WC predicts that rhombohedral InP (indium monophosphide) (R-3m) has a calculated direct gap Eg,dir of 0.379 eV. Measurements on InP (sphalerite, F-43m) find a band gap of 1.35 eV (at Γ).

r²SCAN predicts that orthorhombic Cd4Se2STe (Pmm2) (+3% uniaxial strain along [100], other dimensions held) has a mean nearest-neighbour (NN) spacing of 2.651 Å, a minimum first-shell coordination distance d_min of Se of 2.679 Å and a longest center-to-vertex distance in the Se coordination polyhedron of 2.699 Å.

HSE gives α-ytterbium(II) hydride (+2% uniaxial strain along [100]) (remark: 4f levels left out) a calculated direct gap Eg,dir of 5.113 eV.

r²SCAN gives Na2TaNbS6 (R3) a me* of 0.55 m0.

CHGNet 0.3.0+D3(BJ) (machine-learned potential) predicts that orthorhombic Sb2S3 (antimony(III) sulfide) (Pnma) (+1.5% uniaxial strain along [010], other dimensions held) (remark: without LO-TO splitting) has a highest Γ-point phonon frequency of 256 cm-1.

GFN1-xTB (tight binding) gives rhombohedral cobalt nickel silicide (Co3NiSi4) (R3) (+1.5% uniaxial strain along [1-100]) a cell volume per atom of 11.7 Å³/atom.

GGA-PBEsol predicts that hexagonal Ni2Ge (dinickel germanide) (P6_3/mmc) has a density of 9.200 g/cc, a mean nearest-neighbour (NN) spacing of 2.365 Å, a lattice parameter along the a axis of 3.974 Å, a lattice parameter c of 5.015 Å and a mean distance d_avg of the 11 nearest atoms from the Ge site of 2.508 Å. Experiment gives it a = 3.96 Å (NiAs type).

PBE+D3(BJ) predicts that monoclinic tungsten tantalum sulfide (WTaS4) (P2/m) has an electronic density of states near the Fermi level (within about 0.4 eV) of 0.435 states/eV per atom.

optB88-vdW predicts that cubic TiSi2 (titanium disilicide) (Fm-3m) has an electronic density of states at the Fermi level N(EF) of 1.298 states/eV per atom and a Fermi-surface average of vF of 3.295 10⁵ m/s.

r²SCAN predicts that CuAlCl4 (P2/m) has a me* of 0.49 m0.

PET-OMat-S (machine-learned potential) gives In2CuSn (C2/m) (at 0.5 GPa) a cell volume per atom of 22.8 Å³/atom.

GGA-PBEsol gives monoclinic Ge2CO6 (C2) (+1.6% biaxial strain in the (001) plane) a longest center-to-vertex distance in the C coordination polyhedron of 1.399 Å and a (001) out-of-plane strain of -1.277 %.